Computed values

wurtzite GaN in P63mc, Mn on Ga's site next to Zn on Ga's site, charge +1, spin 1, about Cs symmetry, nucleus: Ga with 4 N at 1.92 to 2.02 Å, 3.19 Å from the atom with the most spin, mean of 2 alike
functional: DD-PBE0 on HSE06 geometries
remark: the isotropic part lacks core polarization
⁶⁹Ga isotropic hyperfine coupling: 26.5 MHz
axial hyperfine coupling constant b of ⁶⁹Ga (with A∥ = a + 2b): 2.18 MHz